HSE06 + transition-state theory with a kT/h prefactor run on vacant O site near the boundary between non-crystalline SiO2 and non-crystalline InGaZnO4, 3.3 Å into the amorphous InGaZnO4 from interface 1, total charge +2, reaction: H in the O vacancy + H on a nearby anion → the vacancy + H2 (remark: one path at one site in one model; not checked against measurements) finished: decadic logarithm of the forward rate constant in 1/s, corrected for zero-point energy, at 125 °C = -3.4, decadic logarithm of the forward rate constant in 1/s, corrected for zero-point energy, at 400 °C = 3.5, base-10 logarithm of the reverse rate constant (s⁻¹) including zero-point energy at 125 °C = 9.7, base-10 logarithm of the reverse rate constant (s⁻¹) including zero-point energy at 400 °C = 11.2
HSE06 run on wurtzite AlN (P63mc), Os on Al's site, in its lowest form at each charge (remark: not checked against measurements) finished: donor level (+/0) above Ev = 3.20 eV, pressure coefficient of ε(+1/0) − EV = 5 meV/GPa, d(EC − ET)/dp, +1/0 level = 39 meV/GPa
r²SCAN run on Ti6O (P-31c), r2SCAN structure finished: average Fermi velocity = 2.36 ×10⁵ m/s
PBEsol run on wurtzite AlN doped with 16.7% In on the cation sites, with the dopants aligned in continuous columns along the c axis, stress-free, Al40In8N48 cell (remark: not checked against measurements) finished: a = 3.180 Å, lattice constant c = 5.103 Å
scalar-relativistic ωB97M-V run on an isolated pair of neutral H and Ru atoms, lowest electronic state found, head-on collision, by centre-of-mass energy (remark: not checked against measurements) finished: minimum approach distance at an energy of 1 eV = 1.106 Å, minimum approach distance at an energy of 3 eV = 1.034 Å, minimum approach distance at an energy of 10 eV = 0.889 Å, minimum approach distance at an energy of 30 eV = 0.712 Å, minimum approach distance at an energy of 100 eV = 0.512 Å, minimum approach distance at an energy of 300 eV = 0.3422 Å
transition-state theory on r²SCAN+rVV10 (no better than guessing on published processes) run on clean Mo(110) vs. a-Si3N4 bearing 4.3 NH2/nm² and 4.3 NH/nm², initial uptake of MoCl5 after the inhibitor 3-hexyne (100 Pa; a layer with a one-molecule gap in each cell wherever it stays), precursor at 10 Pa (remark: this method missed its lab check on sticking probabilities; first steps on ideal surfaces, not a film's selectivity; one patch of a glass that a learned potential made; the slab has a lower form; this approach missed its lab check on selectivity; uptake on Mo(110) may be too high; uptake on Si3N4 may be too high) finished: log10 of the ratio of the uptake rate on Mo(110) to that on Si3N4 at 250 °C = 0.0, log10 of the ratio of the uptake rate on Mo(110) to that on Si3N4 at 400 °C = 0.1, log10 of the ratio of the uptake rate on Mo(110) to that on Si3N4 at 550 °C = 0.5
optB86b-vdW on r²SCAN geometries run on hexagonal VN (P-6m2, no. 187), substitutional Co impurity at the N site (Co(N)) (remark: not checked against measurements) finished: solution energy of Co relative to bulk Co and N2 = 7.45 eV
PBE0-D3(BJ)//ωB97X-D3(BJ) run on gas-phase ligand-exchange reaction ZrF4 + Al(CH3)2Cl → ZrClF3 + Al(CH3)2F (remark: not checked against measurements) finished: enthalpy of reaction at 298 K = 1.1 kJ mol⁻¹
PBE0-D3(BJ)/SMD//B3LYP-D4 run on the aqueous cleavage of the Si-O bond of Si(CH3)3-OSiH3 (a cluster model of a low-k organosilicate) by water (helped by H2PO4⁻), 3 further explicit waters, etchant at 1 mol/L, direct path with no adduct (remark: this method missed its lab check; the change with temperature is unreliable) finished: log10 of the pseudo-first-order Eyring rate constant per bond in s⁻¹ at 80 °C and 1 mol/L etchant = -7.9, log10 of the pseudo-first-order Eyring rate constant per bond in s⁻¹ at 160 °C and 1 mol/L etchant = -5.6
PBEsol run on polar orthorhombic (Pca21) ZrO2 with Lu on 6.25% of the cation sites and compensating vacancies on 1.56% of the O sites, (001) film at 0% biaxial strain, one quasi-random Zr30Lu2O63 cell, single domain, axis 1 the long one and 3 along the polarization as counted from fluorite (remark: not checked against measurements) finished: elastic stiffness C11 = 351 GPa, elastic stiffness C22 = 365 GPa, elastic stiffness C33 = 362 GPa, elastic stiffness C23 = 126 GPa, elastic stiffness C13 = 114 GPa, elastic stiffness C12 = 144 GPa
r²SCAN run on amorphous 10:1:1 indium-gallium-zinc oxide, In atom (bonded to 5 O; 3.60 Å from the defect) at interstitial H (charge -1; as H on metal; nearest metals In at 1.9 Å, In at 2.3 Å, In at 2.9 Å, Ga at 3.1 Å and Ga at 3.4 Å) (remark: not checked against measurements; a learned potential made the glass; usually not the lowest form at this charge; without the cell's charged background, about 0.2 eV higher per unit of positive charge; with the core hole its sign may differ) finished: initial-state In 1s core-level shift (CLS) from the mean In binding energy in the defect-free film = -0.13 eV, initial-state contribution to the In 1s binding energy shift, referenced to the same atom with no defect present = 0.05 eV
PBEsol run on Cu adatom (single) on Cu(100), top layer Cu_3W in composition (remark: not checked against measurements; the added element's arrangement is assumed) finished: adatom migration barrier for hopping in the most favourable direction = 0.528 eV
rev-vdW-DF2 run on CH3CH2NHCH3 adsorbed on Ir(111) finished: ΔZPVE on adsorption = 0.06 eV, net adsorbate charge (Bader partitioning of the electron density) = 0.22 e, work-function difference between the surface with and without the adsorbate, one adsorbate per 1.03 nm² = -1.33 eV, highest unscaled harmonic adsorbate frequency ω_max = 3277 cm^-1
PBE0-D3(BJ)/SMD//B3LYP-D4 with no outer waters run on aqueous equilibrium [Sc(H2O)7]³⁺ + F⁻ ⇌ [ScF(H2O)5]²⁺ + 2 H2O (remark: the same calculation in ωB97M-V/SMD missed its lab check; the method's mean absolute error on like measurements is 8.8 log units) finished: decadic logarithm of the complexation constant at 25 °C = 26.5
HSE06 (relaxed in HSE06) run on N_O defect in a-In-Ga-O (In/Ga = 3/1), at an O site originally bonded to Ga at 1.97 Å, In at 2.12 Å, In at 2.19 Å, In at 2.32 Å (remark: a learned potential made the glass; not checked against measurements, and a related check on crystals missed; one site in one model) finished: effective correlation energy U = 0.04 eV
rev-vdW-DF2 run on orthorhombic TiSi2 (Fddd, no. 70), (113) surface plane, outer planes as cut: Si/Ti/Ti/Si at depths of 0.0/0.2/0.8/1.0 Å, axes: 4.8 × 8.3 × 8.5 Å (remark: not checked against measurements; the surface reconstructs far from this termination) finished: E_surf (at mid-range chemical potentials) = 2.49 J/m^2, E_surf (Si-poor limit) = 2.47 J/m^2, E_surf (Si-rich limit) = 2.51 J/m^2